Computed values

Task: estimate the rVV10 result for Hf$_{2}$VSe$_{6}$ in P$\bar{3}$1m.
Answer: formation enthalpy -1.0 eV/atom

Q: What does r²SCAN give for the (100) surface of RbO4Br in Pnma (4.7 Å film)?
A: The CBM depth below vacuum is 3.2 eV.

Task: estimate the HSE result for a (110) slab of Zn$_{4}$AgLa$_{5}$ in P4/mmm (5.3 Å thick film) (remark: doubtful: the cells may differ in a second way, such as a distortion that only some of them made, so their differences needn't come from the stated change).
Answer: work function Φ 2.8 eV

Task: estimate the GGA-PBEsol result for InRh$_{2}$Y$_{3}$ in P4/mmm.
Answer: average volume per atom 22 Å3/atom

Q: What does HSE12 give for a (110) slab of TaGaBaO$_{5}$ in C2/c (10.7 Å thick film)?
A: The IP is 6.6 eV.

Task: estimate the r²SCAN result for a (110) slab of SnRh$_{4}$Sc$_{5}$ in P4/mmm (8.9 Å thick film).
Answer: mean NN distance 2.726 Å, height difference between the highest and lowest nuclei in the film 6.951 Å and minimum distance between any two atoms 2.610 Å

Q: What does GGA-PBEsol give for $\mathrm{Pb_{V}}$ in K$_{2}$H$_{2}$VOF$_{5}$ in C2/c (substituted fraction x = 1/4)?
A: The calculated maximum gap around the Fermi energy is 1.661 eV and the calculated energy of the lowest unoccupied state relative to the highest occupied state is 0.000 eV.

Q: What does r2SCAN+rVV10 give for a (100) slab of ZnCaBaP$_{2}$ in Cmc2$_{1}$ (4.2 Å thick film)?
A: The surface energy σ is 0.9 J m⁻².

Q: What does MACE-MPA-0 (machine-learned potential) give for Al$_{3}$Ga$_{2}$InScN$_{7}$ in Cm?
A: The isotropic aggregate V$_{S}$ is 4.054 km s⁻¹ and the Debye temperature (elastic) is 586.3 K.

Task: estimate the GGA-PBEsol result for a neutral titanium-on-tantalum antisite in trigonal K₃TiTa₂O₉ in No. 164 (30-atom cell).
Answer: density of states N(E) averaged over approximately E$_{F}$ ± 0.4 eV 0.446 states/eV per atom

Task: estimate the SG4 result for Ge substituting for Sb (next to 1 Ga and 3 In) in In6Ga2As5Sb3 in Pm (1 in 6) (remark: doubtful: it includes the strain energy of another functional's geometry).
Answer: energy of substitution 0.5 eV

Task: estimate the r2SCAN+D4 result for $\mathrm{Ag_{Zn}}$ in Au$_{2}$ZnF$_{8}$ in P2$_{1}$/c (substituted fraction x = 1/4).
Answer: total spin magnetic moment of the cell 1 μ_B and largest single-site spin moment (m$_{max}$) 0.559 μ_B